Ti2Al3 [P4/m], (110) surface, 17.7 Å film by HSEsol -> density of electronic states g(E) within roughly 0.2 eV on either side of the Fermi level 0.527 states/eV per atom
Mg3PtAu2 (101) surface [P4/mmm, no. 123], 12.1 Å film by HSE06 (remark: doubtful) -> density of electronic states g(E) within roughly 0.2 eV on either side of the Fermi level 0.273 states/eV per atom
Au4Cu5Zn (010) surface [C2/m, no. 12], 7.7 Å film by r2SCAN+SOC -> density of electronic states g(E) within roughly 0.2 eV on either side of the Fermi level 0.304 states/eV per atom
Mn2CoZn, (110) thin film, about 8 Å thick, with Mg for the outermost Zn by r2SCAN -> density of electronic states g(E) within roughly 0.2 eV on either side of the Fermi level 0.557 states/eV per atom, spin polarisation in the vicinity of the Fermi level -34.12 %, largest local magnetic moment (spin contribution) 3.847 μ_B